{"formula": "Au5Ag6Sn(0 0 1) slab", "sg": "Immm", "case": "18.4 Å thick film", "xc": "r2SCAN", "mean NN distance [Å]": 2.873, "extent of the slab's atomic coordinates along the surface normal [Å]": 16.63, "shortest interatomic contact [Å]": 2.831}
{"formula": "HfNiAuAl", "sg": "P-3m1", "case": "substitutional Sc on the Hf site (Sc_Hf), sublattice concentration 1/8", "xc": "MS-PBEl", "remark": "doubtful: it includes the strain energy of another functional's geometry", "energy of substitution [eV]": -0.33}
{"formula": "Na4MgGe2Se6", "sg": "C2", "case": "substitutional Li on the Na site (Li_Na) (site 4 of 4), sublattice concentration 1/8", "xc": "r2SCAN", "calculated widest band gap in the vicinity of the Fermi level [eV]": 2.357, "calculated HOMO-LUMO gap [eV]": 2.357, "measured": "undoped Na4MgGe2Se6 (C2): band gap 2.53 eV"}
{"formula": "WRhPt3Ni", "sg": "Cmcm", "case": "(110) surface, 8.1 Å film", "xc": "PBEsol", "magnetization M [Bohr magnetons per atom]": 0.09}
{"formula": "AgCu2Al(0 0 1) slab", "sg": "Pmmn", "case": "14.0 Å thick film", "xc": "HISS", "DOS near EF (about ±0.2 eV) [states/eV per atom]": 0.214}
{"formula": "orthorhombic ZnSiN2", "sg": "Pna2_1", "case": "substitutional Ni on the Si site (Ni_Si), sublattice concentration 1/8", "xc": "HSE06", "calculated widest band gap in the vicinity of the Fermi level [eV]": 1.804, "calculated HOMO-LUMO gap [eV]": 0.801, "total spin magnetic moment of the cell [Bohr magnetons]": 2, "largest local spin magnetic moment μ_spin [Bohr magnetons]": 1.506}
{"formula": "MgO", "sg": "P63mc", "case": "(11-20) surface, 4.9 Å film", "xc": "HSE06", "mean NN distance [Å]": 1.909, "extent of the slab's atomic coordinates along the surface normal [Å]": 3.177, "shortest interatomic contact [Å]": 1.882}
{"formula": "In3Al2Sb5", "sg": "I-4m2", "xc": "PBEsol", "ΔEf [eV/atom]": -0.08}
{"formula": "NaO", "sg": "P6_3/mmc", "case": "neutral Cu at an interstitial site (Cu_i), O-rich environment, 32 atoms per supercell", "xc": "MS-B86bl", "remark": "doubtful: it includes the strain energy of another functional's geometry", "defect formation enthalpy ΔHf [eV]": 2.71}
{"formula": "Mg9InSn2", "sg": "P4/mmm", "case": "neutral In-on-Sn antisite defect (In_Sn), simulation box of 24 atoms", "xc": "r2SCAN", "average outward relaxation of the first-neighbor shell around the defect [Å]": -0.008, "largest host-atom relaxation distance [Å]": 0.025}
{"formula": "Sr4GeS5", "sg": "I4", "case": "La substituting for Sr, 1 in 16", "xc": "r2SCAN", "average distance from the dopant site to its 6 nearest neighbors [Å]": 2.932}
{"formula": "In3P2As", "sg": "C2", "case": "neutral P-on-In antisite (site 1 of 3), 36-atom cell", "xc": "HSE06", "calculated widest band gap in the vicinity of the Fermi level [eV]": 0.571, "calculated HOMO-LUMO gap [eV]": 0.571}
{"formula": "CdSiSb2", "sg": "I-42d", "xc": "SevenNet-l3i5 (machine-learned potential)", "G_VRH [GPa]": 12.94, "VRH-averaged elastic modulus E [GPa]": 35.15, "stiffness matrix element C11 [GPa]": 55.22, "stiffness matrix element C12 [GPa]": 35.67, "stiffness matrix element C13 [GPa]": 35.37, "stiffness matrix element C33 [GPa]": 50.33}
{"formula": "NiCu5Al6", "sg": "Cmmm", "xc": "N12", "DOS near EF (about ±0.4 eV) [states/eV per atom]": 0.210}
{"formula": "RbTlIn2Cl4", "sg": "P2/m", "xc": "HSE06", "bulk modulus B [GPa]": 18}
{"formula": "CdI2-type SiS2", "case": "substitutional Se on the Si site (Se_Si), sublattice concentration 1/9", "xc": "r2SCAN+rVV10", "remark": "doubtful: it includes the strain energy of another functional's geometry", "energy of substitution [eV]": 2.95}